Simulation summary

B substituting for one Ru atom 3.9 Å beneath the stepped Ru(10-15) surface by r2SCAN+rVV10 on rescaled rev-vdW-DF2 geometries (remark: the same calculation in rev-vdW-DF2 missed its lab check on pure metals) → substitution energy (B taken from gaseous BH3 minus 3/2 H2, Ru returned to solid Ru) 1.00 eV
antimony replacing one silicon atom in the topmost atomic plane of the nickel/silicon-terminated (111) surface of NiSi, axes chosen so that b < a < c by r2SCAN+rVV10 on rescaled rev-vdW-DF2 geometries (remark: the same calculation in rev-vdW-DF2 missed its lab check on pure metals) → substitution energy (Sb taken from gaseous SbH3 minus 3/2 H2, Si returned to solid Si) -2.08 eV, segregation energy (from the like site 4.9 Å deep, negative if this site is favored) -2.24 eV
single O-for-Ni substitution 4.3 Å under the terminating Al plane of NiAl(100), structural relaxation displaces oxygen from the site by r2SCAN+rVV10 on rescaled rev-vdW-DF2 geometries (remark: the same calculation in rev-vdW-DF2 missed its lab check on pure metals; the clean slab may be magnetic) → substitution energy (O taken from gaseous H2O minus H2, Ni returned to ferromagnetic solid Ni) 1.19 eV
single chlorine solute atom on a substitutional site 3.6 Å below the (100) surface of copper by rev-vdW-DF2 (remark: this method missed its lab check on pure metals) → substitution energy (Cl taken from gaseous HCl minus ½ H2, Cu returned to solid Cu) 2.20 eV, segregation energy (from the like site 5.4 Å deep, negative if this site is favored) 0.11 eV
Ge in place of one Ni atom 3.8 Å below the Ni-terminated δ-Ni2Si(100) surface, axes b < a < c, Ge relaxes off the site by rev-vdW-DF2 (remark: this method missed its lab check on pure metals; the clean slab may be magnetic; a host atom moved far off its site) → substitution energy (Ge taken from solid Ge, Ni returned to ferromagnetic solid Ni) 1.46 eV
Ag in place of one Ir atom 3.8 Å below the Ir(100) surface by r2SCAN+rVV10 on rescaled rev-vdW-DF2 geometries (remark: the same calculation in rev-vdW-DF2 missed its lab check on pure metals; the real surface reconstructs, unlike this one) → substitution energy (Ag taken from solid Ag, Ir returned to solid Ir) 1.41 eV
Ti in place of one Si atom 2.7 Å below the Si-terminated hexagonal MoSi2(10-11) surface by rev-vdW-DF2 (remark: this method missed its lab check on pure metals) → substitution energy (Ti taken from solid Ti, Si returned to solid Si) 0.17 eV, segregation energy (from the like site 4.5 Å deep, negative if this site is favored) -0.32 eV
Al in place of one Si atom 5.1 Å below the Si-terminated C49-TiSi2(021) surface, axes a < c < b by BEEF-vdW on rescaled rev-vdW-DF2 geometries (remark: the same calculation in rev-vdW-DF2 missed its lab check on pure metals; the real surface would probably be partly covered by its own adatoms) → substitution energy (Al taken from solid Al, Si returned to solid Si) 0.14 eV
single Ru-for-Pt substitution 4.0 Å under the terminating Si plane of PtSi(011), axes chosen so that b < a < c by r2SCAN+rVV10 on rescaled rev-vdW-DF2 geometries (remark: the same calculation in rev-vdW-DF2 missed its lab check on pure metals) → substitution energy (Ru taken from solid Ru, Pt returned to solid Pt) -0.23 eV
Mo in place of one Cu atom 1.0 Å below the Al-terminated θ-CuAl2(001) surface by RPBE on rescaled rev-vdW-DF2 geometries (remark: the same calculation in rev-vdW-DF2 missed its lab check on pure metals) → substitution energy (Mo taken from solid Mo, Cu returned to solid Cu) 0.67 eV, segregation energy (from the like site 3.5 Å deep, negative if this site is favored) -0.58 eV
one aluminum atom incorporated on the silicon sublattice of CoSi₂ at 3.8 Å below the Co/Si-terminated (110) face by RPBE on rescaled rev-vdW-DF2 geometries (remark: the same calculation in rev-vdW-DF2 missed its lab check on pure metals) → substitution energy (Al taken from solid Al, Si returned to solid Si) 0.05 eV
Cl in place of one Si atom in the top plane of the Si-terminated Mo3Si(110) surface, Cl relaxes off the site by RPBE on rescaled rev-vdW-DF2 geometries (remark: the same calculation in rev-vdW-DF2 missed its lab check on pure metals) → substitution energy (Cl taken from gaseous HCl minus ½ H2, Si returned to solid Si) 0.90 eV, segregation energy (from the like site 3.2 Å deep, negative if this site is favored) -4.85 eV